Simulation summary

With RPBE, we obtain for a single B adatom on the Fe(100) surface a closest Fe separation at the diffusion saddle point (lowest-barrier hop) of 1.90 Å, a zTS − z_top(clean) for the lowest-barrier hop of 0.22 Å, a q_Bader at the saddle point of the easiest hop of -0.49 e and an unsigned Hirshfeld spin moment of the adatom in the transition state for the easiest hop of 0.15 Bohr magnetons.